First-principles data

diffusion of the Si vacancy along the coincidence interface of Si-terminated NiSi2(111) with N-terminated TiN(111), matched at 7:12 surface cells, rotated by 10.9°, TiN strained by -2.8% and -2.8%
functional: RPBE
remark: the same calculation in r2SCAN missed its lab check; an idealized interface
segregation energy from the same defect in bulk NiSi2 (negative if bound): -0.22 eV